Simulation summary

According to evGW0@r2SCAN, tetragonal InB4PSb4 (#82) has a theoretical energy band gap of 1.23 eV.
According to HSE06+D3(BJ), rhombohedral Pt3PdSe8 (#166) (shear strain of +5.4% between the [11-20] and [0001] directions) has a theoretical energy band gap of 0.00 eV.
In the lab, unstrained CdSiP2 (chalcopyrite, I-42d) shows a smallest direct gap of 2.75 eV (300 K, electroreflectance). According to RS-DDH, chalcopyrite cadmium silicon phosphide (-1.5% (001) biaxial strain) has a theoretical smallest direct gap of 2.090 eV.
According to MACE-MPA-0 (machine-learned potential), tetragonal Hf2ZnAl (#123) has a K_0 of 107 GPa.
According to r2SCAN+D3(BJ), trigonal Mo2VSe4Te2 (#156) has a density of states within about 0.2 eV of the Fermi energy of 0.105 states/eV per atom, a near-E_F spin polarization of -87.37 % and a highest spin moment of any atom of 1.081 μ_B.
According to HSE06, monoclinic ordered Mg0.25Zn0.75Se0.25S0.25Te0.5 (#8) has a mean distance between the zinc site and the 4 closest atoms of 2.562 Å.
According to r2SCAN, hexagonal Cd4ScAlO7 (#194) has a hole effective mass (harmonic mean over directions) of 4.353 m_0.
At the rVV10 level, rhombohedral C3I3N3 (#167) (at 1.5 GPa) shows a volume per atom of 19.9 Å3/atom.
At the MACE-MPA-0 (machine-learned potential) level, Rb2CuCl3 (I4/mmm) shows a polycrystalline shear modulus in the Voigt-Reuss-Hill approximation of 6.41 GPa, a VRH-averaged elastic modulus E of 16.50 GPa, an elastic stiffness constant C11 of 16.87 GPa, an elastic stiffness constant C12 of 8.26 GPa, an elastic stiffness constant C13 of 6.31 GPa and an elastic stiffness constant C33 of 50.99 GPa.
According to HSE06, trigonal Ta2WSiC4 (#156) has a theoretical energy band gap of 0.00 eV.
At the SevenNet-0 (machine-learned potential) level, tetragonal Ta2Ru4NiPt (#123) shows a formation enthalpy of -0.29 eV per atom.
At the PBEsol level, tetragonal Pt3PdNi4 (#99) shows a polycrystalline shear modulus in the Voigt-Reuss-Hill approximation of 96.59 GPa, a VRH-averaged elastic modulus E of 255.7 GPa, an elastic stiffness constant C11 of 389.2 GPa, an elastic stiffness constant C12 of 156.0 GPa, an elastic stiffness constant C13 of 201.2 GPa and an elastic stiffness constant C33 of 288.9 GPa.
According to r2SCAN, monoclinic NaSr2Fe2N3 (#15) (uniaxial strain ∥ [100]: -1.5%) has a longest Fe–neighbour distance in the first coordination sphere of 1.932 Å and a ⟨ε_⊥⟩ of 0.482 %.
At the HSEsol level, cubic Re3Si (#225) (constrained to the Ti3Si lattice) shows a theoretical energy band gap of 0.00 eV.
At the PBEsol level, CaCu5-type lanthanum pentanickel (shear strain of +3.38% between the [0001] and [11-20] directions) shows a density of states within about 0.2 eV of the Fermi energy of 1.063 states/eV per atom, a near-E_F spin polarization of -21.39 %, a highest spin moment of any atom of 0.306 μ_B, an elastic strain energy of 3.416 meV per atom and a shearing stress (τ) of 2.383 GPa.
According to HSE06, tetragonal AgHg2GaS4 (#121) has a theoretical energy band gap of 1.22 eV.
According to revTPSS, trigonal Cd5HgS5Te (#156) (at 2 GPa) has a theoretical energy band gap of 0.00 eV.
According to HISS, Ni2Cu3 (Immm) (+2% biaxial strain in the (100) plane, other dimensions held) (remark: doubtful: the cells may be in different spin or electronic states, so their differences needn't come from the stated change) has a density of states within about 0.2 eV of the Fermi energy of 0.241 states/eV per atom, a near-E_F spin polarization of -13.98 %, a highest spin moment of any atom of 0.986 μ_B and an elastic strain energy of 44.39 meV per atom.
According to TASK, monoclinic C6H4BCl3N2Se (#12) (at 1.5 GPa) has a theoretical smallest direct gap of 1.883 eV.
According to r2SCAN+rVV10, trigonal manganese(II) selenide (MnSe) (#164) has a net spin moment of 0.00 Bohr magnetons per atom.
At the PBEsol level, Mg3CdHf4Co6 (Pm) shows a density of states within about 0.4 eV of the Fermi energy of 0.808 states/eV per atom.
According to PBEsol+DMFT, tetragonal Fe2WCSn (#123) (-2% (001) biaxial strain) has a largest screened d-shell local moment in the paramagnetic phase of 1.245 μ_B, a maximum equal-time d-shell moment of 2.007 μ_B and a ratio of the quasiparticle effective mass to the band mass of 3.298.
At the PBEsol level, trigonal Hf2Ni4ZnGa (#164) shows a volume per atom of 13.8 Å3/atom.
According to PBEsol, orthorhombic SrCu2O3 (#59) (at 10 GPa) has a density of states within about 0.4 eV of the Fermi energy of 0.295 states/eV per atom.
In experiments on unstrained Mg2Ge (Fm-3m), the refractive index is 3.9 (at 550 nm, approximate value). According to PBEsol+D3(BJ), cubic magnesium germanide (uniaxial strain ∥ [001]: +2%) has a reflectance (589 nm) of 52.35 %, a refractive index at 589 nm of 5.894, an Im(ñ) at 589 nm of 1.398, a refractive index at 193 nm of 0.439 and an Im(ñ) at 193 nm of 2.119.
At the DD-r2SCANH level, H4Hg2N2BrCl (Pmm2) shows a theoretical smallest direct gap of 4.575 eV.
At the PBEsol level, orthorhombic TiNiPt2AlGa (#25) (Pmm2 ordering, 100% unlike pairs) shows a volume per atom of 14.0 Å3/atom.
Experimentally, Bi2S3 (Pnma) has a smallest direct gap of 1.7 eV (electrodeposited film). At the HSE06 level, orthorhombic bismuth(III) sulfide (Bi2S3) (#56) shows a theoretical smallest direct gap of 2.417 eV.
According to LDA, rhombohedral MgPd4O8 (#166) (remark: doubtful: the cells may differ in a second way, such as a distortion that only some of them made, so their differences needn't come from the stated change) has a density of states within about 0.4 eV of the Fermi energy of 0.618 states/eV per atom.
According to PBEsol, rhombohedral cesium tin fluoride (CsSnF3) (#161) (constrained to the CsPbF3 lattice) has an electron effective mass m* of 0.83 m_0.
According to DD-r2SCANH, monoclinic MgGeTl2In2O8 (#8) has a theoretical energy band gap of 1.84 eV.
At the r2SCAN+SOC level, orthorhombic BaSrHfS4 (#65) (+0.5% (001) biaxial strain) shows an elastic strain energy of 0.457 meV per atom and a mean in-plane normal stress in the tension-positive convention of 0.544 GPa.